DFT results

[r2SCAN+rVV10] self-supporting (001)-cut sheet of tetragonal anatase (I41/amd) TiO₂ made up of 6 layers of cations, 2×2 cell, with 1 H2O taken up on each face per 57 Å² cell (remark: not checked against measurements; these methods wrongly put other TiO2 phases below rutile): energy relative to the bulk rutile (P42/mnm) phase and free H2O at 0 K = 281.3 meV per cation, energy of the crystal that it was cut from relative to the bulk rutile (P42/mnm) phase = -4.3 meV per cation